Calculated properties

Formula; Symmetry; Theory; Atomic volume [Å³/atom]
HoAuTeS; P3m1; r2SCAN+rVV10; 26.4